rhombohedral AgBaF6 in R-3m
functional: PBEsol
lowest zone-centre optic mode frequency (negative when imaginary): -42.00 cm-1

orthorhombic Zn4MgSeTe4 in Imm2, +1.2% uniaxial strain along [001]
functional: r2SCAN
lowest zone-centre optic mode frequency (negative when imaginary): 38.76 cm-1
mean high-frequency relative permittivity: 6.951
isotropically averaged refractive index n(λ → ∞): 2.636

orthorhombic CuRb3I2 in Immm
functional: r2SCAN
lowest zone-centre optic mode frequency (negative when imaginary): 36.08 cm-1

tetragonal In2MgSe4 in I422
functional: r2SCAN
lowest zone-centre optic mode frequency (negative when imaginary): -157.0 cm-1

WNiGa in P-62m
functional: PBEsol
lowest zone-centre optic mode frequency (negative when imaginary): 72.73 cm-1

tetragonal Fe2SrS4 in I4/m, on the lattice of BaFe2S4
functional: r2SCAN
lowest zone-centre optic mode frequency (negative when imaginary): -60.63 cm-1

tetragonal MnCu2SiSe4 in I-42m
functional: PET-OMat-S+D3(BJ) (machine-learned potential)
lowest zone-centre optic mode frequency (negative when imaginary): 51.55 cm-1

monoclinic CuZnSr4O6 in C2/m
functional: PBEsol
lowest zone-centre optic mode frequency (negative when imaginary): 99.42 cm-1

orthorhombic Ca2BaO3 in Immm
functional: rigid-ion Morse (force field)
lowest zone-centre optic mode frequency (negative when imaginary): 108.0 cm-1

tetragonal Cu2YMg2 in I4/mmm, on the lattice of Mg2YPd2
functional: HSE06
lowest zone-centre optic mode frequency (negative when imaginary): 110.5 cm-1

trigonal PtHfTiSe6 in P312
functional: rVV10
lowest zone-centre optic mode frequency (negative when imaginary): -46.97 cm-1

rhombohedral SnCdAg2Br6 in R3
functional: r2SCAN
lowest zone-centre optic mode frequency (negative when imaginary): 37.29 cm-1
mean high-frequency relative permittivity: 4.909
isotropically averaged refractive index n(λ → ∞): 2.216

monoclinic SnHfSr2O6 in C2/m, on the lattice of Sr2TiSnO6
functional: r²SCAN+D3(BJ)-ATM
lowest zone-centre optic mode frequency (negative when imaginary): 82.84 cm-1
mean high-frequency relative permittivity: 3.902
isotropically averaged refractive index n(λ → ∞): 1.975

trigonal AuBa2 in P-3m1
functional: PET-OMAD-S (machine-learned potential)
lowest zone-centre optic mode frequency (negative when imaginary): 64.50 cm-1

Y3Co2Zn in P4/mmm
functional: PBEsol
lowest zone-centre optic mode frequency (negative when imaginary): 62.96 cm-1

trigonal Al2In4N5As in P3m1
functional: PET-MAD-S 1.6 (machine-learned potential)
lowest zone-centre optic mode frequency (negative when imaginary): 41.68 cm-1

Zr2Cu4ZnAl in P-3m1
functional: PET-OMat-S (machine-learned potential)
lowest zone-centre optic mode frequency (negative when imaginary): 94.17 cm-1

ScZrP2 in P4/mmm
functional: PBEsol
lowest zone-centre optic mode frequency (negative when imaginary): 139.3 cm-1
basal-plane ρ_e-ph at 300 K: 18.60 uOhm cm
phonon-induced electrical resistivity in the c direction at 300 K: 14.80 uOhm cm
λ_ep: 0.354
mean free path l_e of conduction electrons at 300 K: 8.167 nm

AlN
functional: PBEsol
lowest zone-centre optic mode frequency (negative when imaginary): 235.4 cm-1
orientation-averaged phonon thermal conductivity at 300 K: 316.9 W/(m K)
in-plane (⊥ c) lattice thermal conductivity at 300 K: 326.6 W/(m K)
c-axis κ_lat at 300 K: 297.7 W/(m K)
mean κ_lat of the monoisotopic crystal at T = 300 K: 317.3 W/(m K)
lab value: thermal conductivity 260 W/(m K) (wurtzite), thermal conductivity 170 W/(m K) (manufacturer's data), thermal conductivity 180 W/(m K) (wurtzite, ceramic)

rhombohedral PbZn5 in R32, on the lattice of Ni5Pb
functional: SevenNet-0 (machine-learned potential)
lowest zone-centre optic mode frequency (negative when imaginary): -65.16 cm-1

L12 Rh3Nb, +3% biaxial strain in the (110) plane, other dimensions held
functional: r2SCAN
lowest zone-centre optic mode frequency (negative when imaginary): 98.93 cm-1

trigonal HfW2Si2C5 in P3m1, on the lattice of W2TiSi2C5
functional: r2SCAN
lowest zone-centre optic mode frequency (negative when imaginary): -35.86 cm-1

tetragonal InAu2SnSb2 in P-4m2
functional: PET-OMat-S (machine-learned potential)
lowest zone-centre optic mode frequency (negative when imaginary): 33.07 cm-1

trigonal TiSi4C5 in P3m1
functional: r2SCAN
lowest zone-centre optic mode frequency (negative when imaginary): 108.8 cm-1
orientation-averaged phonon thermal conductivity at 300 K: 140.2 W/(m K)
in-plane (⊥ c) lattice thermal conductivity at 300 K: 190.1 W/(m K)
mean κ_lat of the monoisotopic crystal at T = 300 K: 158.7 W/(m K)

hexagonal BiAlCu in P63mc
functional: PBEsol
lowest zone-centre optic mode frequency (negative when imaginary): 28.48 cm-1

rhombohedral InB4N3As2 in R3m
functional: r2SCAN
lowest zone-centre optic mode frequency (negative when imaginary): 43.60 cm-1

trigonal ZnLiNaSe2 in P3m1
functional: MACE-MPA-0 (machine-learned potential)
lowest zone-centre optic mode frequency (negative when imaginary): 69.96 cm-1

trigonal Co2ZrP2 in P-3m1
functional: WC
lowest zone-centre optic mode frequency (negative when imaginary): 174.9 cm-1

trigonal Sn2ZrS3Se3 in P3m1, +1% biaxial strain in the (0001) plane
functional: PET-OMat-S+D3(BJ) (machine-learned potential)
lowest zone-centre optic mode frequency (negative when imaginary): 20.25 cm-1

tetragonal PdPtMn2 in P4/mmm
functional: SevenNet-0 (machine-learned potential)
remark: not the ground state
lowest zone-centre optic mode frequency (negative when imaginary): 57.59 cm-1

BaPtTlSn2 in Imm2
functional: r2SCAN
lowest zone-centre optic mode frequency (negative when imaginary): 44.75 cm-1

trigonal RuLiF6 in P312
functional: r2SCAN
lowest zone-centre optic mode frequency (negative when imaginary): 127.0 cm-1